At the optB88-vdW//rev-vdW-DF2 level, the bond-breaking step that turns adsorbed CHNH into adsorbed HCN plus hydrogen adatom on Al/Ni-terminated NiAl(110) (remark: the same calculation in rev-vdW-DF2 missed its lab check) shows a transition-state energy relative to the adsorbed reactant of 1.42 eV.
At the harmonic transition-state theory on optB88-vdW//rev-vdW-DF2 level, NH* → H* + N* on NH-precovered Rh(111) (6.0 NH/nm²) (supercell area of 1.01 nm²) (remark: the same calculation in rev-vdW-DF2 missed its lab check on clean surfaces' barriers; the layer rearranges into a higher form than its reference, and a lower one may exist) shows a log10 of the rate constant of the forward reaction in s⁻¹ at 200 °C of 2.0, a log10 of the rate constant of the forward reaction in s⁻¹ at 300 °C of 4.0, a log10 of the rate constant of the forward reaction in s⁻¹ at 400 °C of 5.4 and a log10 of the reverse rate coefficient in s⁻¹ per surface site at 300 °C, for unit coverages of the reacting species of 4.1.
At the RPBE//rev-vdW-DF2 level, the bond-breaking step that turns adsorbed Hf(NH2)Cl3 into adsorbed Hf(NH)Cl3 plus hydrogen adatom on Hf/N-terminated HfN(100) (remark: the program warned about an electronic state) shows a transition-state energy relative to the adsorbed reactant of 1.44 eV.
At the rev-vdW-DF2 level, SiF2 adsorbed on Ru/Si-terminated CsCl-type RuSi(110) (remark: this method missed its lab check on binding energies) shows a ΔG_ads (harmonic approximation, 200 °C, 10 Pa) of -1.04 eV, a ΔG_ads (harmonic approximation, 300 °C, 10 Pa) of -0.79 eV and a ΔG_ads (harmonic approximation, 400 °C, 10 Pa) of -0.54 eV.
According to DFT (LDA), titanium-doped ZrO2 in the polar Pca2_1 phase, Ti on 6.25% of cation sites (σ = 0, single SQS configuration, Zr30Ti2O64) (remark: not checked against measurements) has a calculated E_gap (counting any defect levels) of 3.0 eV.
At the HSE06 on r2SCAN geometries (VASP) level, Li occupying an interstitial site at a (111) extrinsic fault in germanium in Fd-3m (defect charge +1, most favorable bulk site taken as zero) (remark: not checked against measurements) shows a relative energy of the site adjacent to 4 germanium atoms at a distance of 0.4 Å from the middle of the fault of -0.038 eV and a relative energy of the site adjacent to 6 germanium atoms at a distance of 3.3 Å from the middle of the fault of -0.084 eV.
According to r2SCAN+rVV10, Hf(NEt2)4 adsorbed on hydroxylated monoclinic ZrO2(-111), with 4.5 bridging OH per nm² (coverage 0.56 per nm², intact) (remark: at best metastable, as a reacted form is lower in r2SCAN+rVV10) has a net Bader charge of the adsorbate of 0.04 e and an E_vac(after adsorption) − E_vac(before adsorption) of -0.13 eV.
According to HSE06 on r2SCAN geometries, a Ga atom (bonded to 4 O; 3.61 Å from the defect) at an O vacancy (charge 0; the missing O was bonded to 1 Ga and 3 Zn; nearest metals Ga at 1.6 Å, Zn at 1.8 Å, Zn at 2.5 Å, Zn at 2.7 Å and Ga at 3.6 Å) in amorphous Ga-Zn oxide (Ga:Zn = 1:1) (remark: such values missed their lab check; a learned potential made the glass) has a C_Q (e²qQ/h) of ⁷¹Ga of 26.9 MHz.
At the DFT (r2SCAN) level, a Ga atom (bonded to 4 O; 3.73 Å from the defect) at interstitial H (charge -1; as a hydroxyl; nearest metals Ga at 2.3 Å, In at 2.5 Å, In at 2.7 Å, In at 2.9 Å and Zn at 3.2 Å) in a-In–Ga–Zn–O with cation ratio In:Ga:Zn = 2:2:1 (remark: not checked against measurements; a learned potential made the glass; metals trap two of the electrons, and in HSE06 such forms are almost never as stable as charge +1; without the cell's charged background, about 0.2 eV higher per unit of positive charge; with the core hole its sign may differ) shows a ΔEB(Ga 1s, initial state) with respect to the pristine-film Ga average of 0.39 eV and an initial-state chemical shift of the Ga 1s XPS binding energy from the same atom's defect-free value of -0.15 eV.
At the RPBE//rev-vdW-DF2 level, the dissociation of adsorbed CH3CH2I into adsorbed CH2CH2I and H on Cu(111) (remark: a reactant or product has no intact minimum; the reactant is unbound in this method, so this means little) shows a transition-state energy relative to the adsorbed reactant of 1.67 eV.
At the B2GP-PLYP-D3(BJ)//ωB97X-D3(BJ) level, gaseous FeS (name: iron monosulfide) (remark: not checked against measurements) shows an IP_vert of 7.68 eV and a VEA of 1.70 eV.
According to ωB97M-V//ωB97X-D3(BJ), the gas-phase dissociation BMe2(PH3) → BMe(PH3) + CH3 (remark: not checked against measurements; a ground state's spin is unsure) has a bond dissociation energy (BDE) at 0 K of 3.99 eV.
At the r2SCAN+rVV10 level, Zn and Si co-doped wurtzite AlN (16.7% and 16.7% of cation sites, respectively) ((0001) film, biaxial strain ε = -3%, one quasi-random cation arrangement in an Al32Zn8Si8N48 cell) (remark: not checked against measurements) shows a c-axis longitudinal acoustic velocity with piezoelectric stiffening of 10.93 km s⁻¹.
At the r2SCAN-D4/SMD//B3LYP-D4 level, the aqueous cleavage of the Si-H bond of Si(SiH3)2(OH)-H (a cluster model of silicon) by water (3 further explicit waters, in pure water, associative path) (remark: this method missed its lab check) shows a maximum Gibbs energy rise from the reactants or any minimum to a later transition state at 25 °C of 81.5 kJ/mol and a log10 k (Eyring, per bond, k in s⁻¹, 25 °C, pure water) of -1.5.
At the r2SCAN+rVV10 level, Sb on S's site in free-standing monolayer 1T-SnS2 (remark: such values missed their lab check) shows a transition level ε(0/-) measured from the VBM of 1.27 eV, a transition level ε(0/-) measured down from the CBM of 0.69 eV and a CTL (0/-1) w.r.t. vacuum of -5.85 eV.
According to rev-vdW-DF2, Al2Br6 sublimation (molecular crystal, space group P21/c, Z = 2 in the primitive cell) (remark: this method missed its lab check on differences between like compounds) has a ΔZPE of sublimation of -1.4 kJ/mol.
According to rev-vdW-DF2, In in place of one Ni atom 3.8 Å below the Si-terminated NiSi2(111) surface (remark: this method missed its lab check on pure metals; metastable, as a structure with a displaced host atom lies over 1 eV lower) has a substitution energy ΔE_sub (In source: InH3 gas minus 3/2 H2, Ni sink: bulk ferromagnetic Ni) of 2.70 eV.
At the r2SCAN + SOC level, LuNiSi2 in Cmcm (after r2SCAN structural relaxation, unit cell with a < c < b) shows a G/A (ballistic) across (111) of 0.555 ×10¹⁵ S/m².
At the rev-vdW-DF2 level, surface-bound CH3CHC on aluminum-terminated θ-CuAl2(001) shows a shortest C-Al distance (adsorbate C, surface Al) of 1.99 angstrom, a longest intra-adsorbate C-C bond length of 1.51 angstrom and a carbon–hydrogen bond length in the adsorbate of 1.10 angstrom.
According to hybrid DFT (HSE06), a Si vacancy near the interface of SiO2 on 4H-SiC(11-20) (in 4H-SiC, d = 6.8 Å from interface 2, site CN = 4 (C)) (remark: one site in one model; shallow levels aren't counted; the defect moves or rebonds away from this site) has a lowest-formation-energy charge state with the Fermi level at the valence band edge of 4H-SiC of 2 e and a most stable charge state when EF lies at the CBM of 4H-SiC of -3 e.
According to DFT (r2SCAN), a metal with a share of the trapped electrons at an O vacancy holding one H (charge -1; with two electrons trapped on metals) in amorphous InGaZnO4 of low density (4.75 g/cm³) (remark: such values missed their lab check; a learned potential made the glass; some sites may ionize in a larger cell; some sites aren't minima in HSE06; most sites are probably less stable than at charge +1) has a magnitude of the ⁷¹Ga quadrupole coupling constant C_Q, averaged over 5 sites where the metal is Ga of 24.2 MHz, a smallest magnitude of the ⁷¹Ga quadrupole coupling constant C_Q over 5 sites where the metal is Ga of 10.9 MHz, a ⁷¹Ga QCC magnitude (C_Q), max. of 5 sites where the metal is Ga of 51.7 MHz and a standard deviation (1σ) of the magnitude of the ⁷¹Ga quadrupolar coupling constant C_Q over 5 sites where that atom is Ga of 17.1 MHz.
At the PBE0-D3(BJ)/SMD//B3LYP-D4 level, the aqueous oxidation of the Si-Si bond of SiH2(OH)-SiH2CH3 (a cluster model of carbon-doped silicon) by H2O2 (3 more waters included explicitly, 1 mol dm⁻³ etchant, oxidation proceeds stepwise) (remark: this method missed its lab check) shows a G_rel of the reactant complex (RC) at 25 °C, with the infinitely separated reactants set to zero of 21.0 kJ/mol, a relative Gibbs free energy of TS1 (Si-O bond forming and 2 H transfers, 25 °C, separated reactants set to zero) of 79.1 kJ/mol, a G(adduct intermediate) − G(separated reactants) at 25 °C of 80.4 kJ/mol, a relative Gibbs energy of TS2 at 25 °C (forming Si-O, breaking Si-Si and O-O, transferring H, separated reactants = 0) of 97.8 kJ/mol and a G_rel of the product complex (25 °C, reference: infinitely separated reactants) of -507.3 kJ/mol.
According to DFT (LDA), antipolar orthorhombic (Pbca) HfO2 with Ce on 6.25% of the cation sites (clamped to the polar phase's (001) plane at -1% biaxial strain, in its own lowest orientation, one quasi-random Hf30Ce2O64 cell) (remark: not checked against measurements) has a total energy relative to the ferroelectric orthorhombic (Pca2_1) film of -18.5 meV per formula unit.
At the PBE0-D3(BJ)/SMD//B3LYP-D4 with no outer waters level, the aqueous conversion of [NbOF(OH)3(H2O)]⁻ (distorted octahedral, singlet) to [NbO2F(OH)]⁻ (tetrahedral, singlet) (stoichiometry completed with H₂O(l)) (remark: not checked against measurements) shows a change in standard Gibbs free energy at 25 °C of 8.7 kJ/mol.
At the LAK level, AlCNb2 MAX phase (remark: not checked against measurements) shows a G/A (ballistic) across (0001) of 0.251 ×10¹⁵ S/m², a G/A (ballistic) across (10-10) of 0.656 ×10¹⁵ S/m², a G/A (ballistic) across (11-20) of 0.668 ×10¹⁵ S/m², a G/A (ballistic) across (10-11) of 0.649 ×10¹⁵ S/m² and a direction-averaged specific Sharvin conductance of 0.557 ×10¹⁵ S/m².
At the RPBE level, regular Al–O bond near the interface between amorphous InGaZnO4 and amorphous Al2O3 on top of it (0.3 Å into the amorphous InGaZnO4 from interface 1, total charge 0, reaction: among the atoms of Al-O + HF, a step that breaks In-O, In-O, In-O, In-O, In-O, O-Al and O-H and forms In-F, In-O, In-O, In-O, In-O, O-Al and O-H) (remark: one path at one site in one model; may include a change elsewhere in the stack; not checked against measurements) shows a reaction energy of 0.25 eV.
According to DFT (r2SCAN), La/V co-doped tetragonal ZrO2 (P42/nmc) with 6.25% La and 6.25% V on the cation sites (σ = 0, single SQS configuration, Zr28La2V2O64) (remark: not checked against measurements; the tetragonal cell is distorted, and is tetragonal only on average) has a min(apc, bpc, cpc) of 5.124 angstrom, a length of the middle pseudocubic axis of 5.155 angstrom and a longest pseudocubic lattice parameter of 5.246 angstrom.
According to r2SCAN on r2SCAN+rVV10 geometries, an O atom (in OH; bonded to H, and to Si of the surface; donating an H bond to O) of reacted H2O2 (split into OH (on Si) and CH4O (with CH3 from the slab, with no bond to the surface)) on a-SiO2 (4.1 Si-CH3/nm²) (θ = 0.69 nm⁻²) (remark: one small patch, and a learned potential made the glass; other products may be lower) has a ground-state QTAIM charge of O of -1.51 e, a Bader charge on core-ionised O, counting the hole's positive charge of -0.88 e and an adsorbate's uptake of Bader electrons in response to core ionisation (overstates the charge transfer) of 0.23.
At the r2SCAN+rVV10//rev-vdW-DF2 level, the reaction MoO2(NH2)Cl2* → MoO2(NH)Cl2* + H* on Mo/N-terminated β-Mo2N(001) (remark: the same calculation in rev-vdW-DF2 missed its lab check) shows a transition-state energy relative to the adsorbed reactant of 1.80 eV.
According to r2SCAN-D4//ωB97X-D3(BJ), gaseous TaF4(OH) (name: tetrafluoro(hydroxo)tantalum) (remark: not checked against measurements; an electronic state is unsure) has an IP_vert of 13.05 eV.
According to r2SCAN+rVV10, Ruddlesden-Popper Sr3Ti2O7 with 1 La for Sr and 1 Sc for Ti in 2 formula units (lowest arrangement found, stress-free, space group P1) (remark: not checked against measurements) has an average Sc–ligand bond length of 2.057 angstrom, a shortest bond distance involving scandium of 2.023 angstrom, an ECN of Sc of 5.9, a greatest distance of any Sc atom from its ideal site of 0.09 angstrom and a greatest distance of any O atom from its ideal site of 0.30 angstrom.
At the ωB97M-V//ωB97X-D3(BJ) level, the gas-phase dissociation SeH(NHMe)⁺ → SeH + NHMe⁺ (rearranged) (remark: not checked against measurements) shows a D(0 K) of 0.09 eV.